Computed values

PET-OMat-S (machine-learned potential) predicts that Zn3STe2 [P3m1] has a volume of 26.4 Å³/atom.

HSE06 predicts that LiO [No. 136] (external pressure of 5 GPa) has a lattice constant a of 4.543 Å, a lattice constant c of 3.447 Å, a density of 2.142 g/cm³, a mean distance to the nearest neighbour of 1.679 Å, a shortest distance from O to its first shell of neighbours of 1.486 Å and a longest distance from O to its first shell of neighbours of 1.486 Å. When LiO (hexagonal, P63/mmc) at ambient pressure is measured, the density is 2.31 g/cm³ (298 K).

HSE06 gives Cu2Sb-type AlMnGe [No. 129] (+2% (110) biaxial strain, out-of-plane dimension fixed) (remark: doubtful) an energy relative to the unstrained cell of 8.150 meV/atom and a mean in-plane stress, positive in tension of 3.572 GPa.

rVV10 predicts that ordered GaTe0.75Se0.25 [No. 156] (+1.5% shear deformation between [0001] and [11-20]) (remark: without LO-TO splitting) has a highest zone-center phonon frequency of 270 cm-1.